First-principles data

crystal; symmetry; case; method; remark; defect formation energy [eV]
W4S3O5; -; neutral S vacancy (V_S) (site 1 of 2) in a sheet, 36-atom supercell, elemental reference states; DFT-r2SCAN; -; 2.64
GaAlO3; Cm, monoclinic; neutral Ga-on-Al antisite defect (Ga_Al) (6-fold site), 30-atom supercell, elemental reference states; DFT-PBE; -; 2.97
SnSi3; P-4m2, tetragonal; neutral Sn vacancy (V_Sn), in the silicon-rich limit, using a cell of 32 atoms; MACE-MPA-0 (machine-learned potential); -; 2.28
antiperovskite Sr3PbO; Pm-3m, cubic; neutral O vacancy (V_O), 40-atom supercell, elemental reference states; optB86b-vdW; doubtful: it includes the strain energy of another functional's geometry; 6.97
SnGe2; P-3m1, trigonal; neutral Sn-on-Ge antisite defect (Sn_Ge) (next to 4 Ge), in the germanium-rich limit, using a cell of 24 atoms; DFT (LDA); -; -0.18
Th2SbN2; I4/mmm, tetragonal; neutral native Th interstitial (Th_i), biaxially strained by -2% in the (001) plane, supercell of 25 atoms, pure-element chemical potentials; DFT-PBEsol; -; 4.64
Al2SeS; P-6m2; neutral S vacancy, under +1.5% of biaxial strain in the (0001) plane (on the ordered crystal's own axes), 32-atom cell, from the pure elements; PET-OMat-S+D3(BJ) (machine-learned potential); -; 4.08
SnGe9; R3m; neutral Ge vacancy (site 7 of 9), 30-atom cell, Sn-rich; SevenNet-0 (machine-learned potential); -; 1.14
Ge2Si; Imma, orthorhombic; neutral Ge-on-Si antisite defect (Ge_Si), in the germanium-rich limit, using a cell of 30 atoms; PET-OMat-S (machine-learned potential); -; 0.02
Ba2ZrTiO6; Cm, monoclinic; neutral O vacancy (V_O) (next to 1 Ti), 30-atom supercell, elemental reference states; DFT-r2SCAN; doubtful: it includes the strain energy of another functional's geometry; 5.96
InGaAlAs3; P1, triclinic; neutral In-on-As antisite defect (In_As) (site 3 of 6), 24-atom supercell, elemental reference states; DFT (LDA); doubtful: it includes the strain energy of another functional's geometry; 1.75
β-Si3N4; -; neutral N vacancy (V_N) (site 1 of 2), in the silicon-rich limit, using a cell of 28 atoms; DFT-PBEsol; -; 3.63
TaSiCSn; Pmm2; neutral Sn vacancy, 32-atom cell, from the pure elements; DFT-PBE; -; -0.02
Si4CGe3; R3m, rhombohedral; neutral C-on-Si antisite defect (C_Si) (site 2 of 4), 32-atom supercell, elemental reference states; DFT (LDA); doubtful: it includes the strain energy of another functional's geometry; 2.12
Y2HfTiO7; Cm, monoclinic; neutral O vacancy (V_O) (site 2 of 5), 33-atom supercell, elemental reference states; MACE-MPA-0 (machine-learned potential); -; 6.32
GeC7; P-43m, cubic; neutral C vacancy (V_C) (next to 3 C and 1 Ge), in the germanium-rich limit, using a cell of 32 atoms; SevenNet-0 (machine-learned potential); -; 0.06
CuAu-ordered Ga2PAs; -; neutral Ga vacancy (V_Ga), 32-atom supercell, elemental reference states; PW91; doubtful: it includes the strain energy of another functional's geometry; 3.21
InCuGa2O4; P-6m2; neutral In-on-Cu antisite, 32-atom cell, from the pure elements; DFT-r2SCAN; doubtful: it includes the strain energy of another functional's geometry; 1.08
TaSiC2; P63mc, hexagonal; neutral C vacancy (V_C) (4-fold site), 32-atom supercell, elemental reference states; DFT-PBE; doubtful: it includes the strain energy of another functional's geometry; 0.69
HfZr2TiN4; P4/mmm, tetragonal; neutral Zr vacancy (V_Zr), 32-atom supercell, elemental reference states; DFT-r2SCAN; -; 3.07
Zn3SSeTe; P3m1, trigonal; neutral Zn vacancy (V_Zn) (next to 3 Se and 1 Te), +0.75% biaxial epitaxial strain on (0001) (ordered-phase indexing), 24-atom simulation cell, elemental phases as reference; DFT-PBE; doubtful; 2.44
W3Mo5; C2/m, monoclinic; neutral W vacancy (V_W) (next to 5 Mo and 3 W), in the molybdenum-rich limit, using a cell of 32 atoms; MACE-MPA-0 (machine-learned potential); -; 3.22
CuPt-type Ga2AsSb; -; neutral native Sb interstitial (Sb_i), 28-atom supercell, elemental reference states; DFT-PBEsol; -; 2.86
Pd5CdAs; P4/mmm, tetragonal; neutral Pd-on-As antisite defect (Pd_As), 28-atom supercell, elemental reference states; DFT-r2SCAN; -; 3.46
BaTiO3; Pm; neutral O interstitial, under -1% of biaxial strain in the (001) plane, 30-atom cell, from the pure elements; WC; doubtful: it includes the strain energy of another functional's geometry; 1.71
Cd6SSe5; R3, rhombohedral; neutral S-on-Se antisite defect (S_Se) (site 2 of 3), 24-atom supercell, elemental reference states; SevenNet-l3i5+D3(BJ) (machine-learned potential); -; -0.22
scheelite LaNbO4; -; neutral La vacancy (V_La), 24-atom supercell, elemental reference states; SevenNet-l3i5 (machine-learned potential); -; 13.98
Zr3NbN4; I4/mmm, tetragonal; neutral Zr vacancy (V_Zr) (site 2 of 3), 32-atom supercell, elemental reference states; r2SCAN+rVV10; doubtful: it includes the strain energy of another functional's geometry; 3.27
Si7C; C2/m, monoclinic; neutral Si vacancy (V_Si) (site 5 of 7), in the silicon-rich limit, using a cell of 32 atoms; revTPSS; doubtful: it includes the strain energy of another functional's geometry; 2.15
Ga4P3As; Amm2; neutral P vacancy (site 1 of 2), 32-atom cell, from the pure elements; DFT-PBEsol; doubtful: it includes the strain energy of another functional's geometry; 3.21
GeSi11; P3m1, trigonal; neutral Si vacancy (V_Si) (site 1 of 11), in the silicon-rich limit, using a cell of 48 atoms; DFT-PBE; doubtful; 2.84
ScAlN2; P-4m2, tetragonal; neutral Sc vacancy (V_Sc), 32-atom supercell, elemental reference states; DFT-r2SCAN; doubtful: it includes the strain energy of another functional's geometry; 8.79